Simulation summary

According to r2SCAN, AuAsO4 [C2/c, #15] has a V/N of 15.4 Å^3/atom. According to anisotropic Eliashberg theory in r²SCAN, Na2Ba3Pd [Cmmm] has a superconducting transition temperature from anisotropic Eliashberg theory in r2SCAN, including any correction for spin-orbit coupling of 0.0 K.